Ru at the Σ3(110) twist GB in bcc Mo, replacing Mo, 1.19 solute atoms per nm²; r2SCAN + Landauer transport (remark: this method missed its lab check on pure metals' clean boundaries; may not be converged); excess specific resistance relative to the clean boundary: -0.009 fΩ m²; specific resistance: 0.751 fΩ m²; mean electron reflection probability: 46.5 %; Landauer G/A: 0.6191 ×10¹⁵ S/m²
Ru at the Σ11 (332)[1-10] symmetric tilt grain boundary in fcc Cu, substituting for Cu, 3.34 solute atoms per nm²; PBEsol + Landauer transport (remark: the same calculation in r2SCAN missed its lab check on pure metals' clean boundaries; may not be converged); excess specific resistance relative to the clean boundary: 0.216 fΩ m²; specific resistance: 0.398 fΩ m²; mean electron reflection probability: 30.9 %; Landauer G/A: 0.7758 ×10¹⁵ S/m²
Al at the Σ3 (112) coherent twin (symmetric tilt about [1-10]) in bcc W, replacing W, 2.71 solute atoms per nm²; PBEsol + SOC + Landauer transport (remark: the same calculation in r2SCAN missed its lab check on pure metals' clean boundaries; may not be converged); excess specific resistance relative to the clean boundary: 0.4 fΩ m²; specific resistance: 1.59 fΩ m²; mean electron reflection probability: 55.4 %; Landauer G/A: 0.3484 ×10¹⁵ S/m²
Mg-decorated Σ9 (114)[1-10] symmetric tilt grain boundary in fcc Ir, replacing Ir, 0.8 solute atoms per nm²; r2SCAN + Landauer transport (remark: this method missed its lab check on pure metals' clean boundaries; a lower structure may exist; may not be converged); excess specific resistance relative to the clean boundary: 0.036 fΩ m²; specific resistance: 0.586 fΩ m²; mean electron reflection probability: 54.5 %; Landauer G/A: 0.9295 ×10¹⁵ S/m²
C solute at the fcc Rh Σ3 (111)[1-10] STGB (coherent twin), at interstitial sites, 1.33 atoms nm⁻² of solute; LAK + Landauer transport (remark: the same calculation in r2SCAN missed its lab check on pure metals' clean boundaries; the solute hardly binds there; the solute's site lies off the boundary plane; may not be converged); excess specific resistance relative to the clean boundary: 0.032 fΩ m²; specific resistance: 0.0992 fΩ m²; mean electron reflection probability: 18.2 %; Landauer G/A: 1.832 ×10¹⁵ S/m²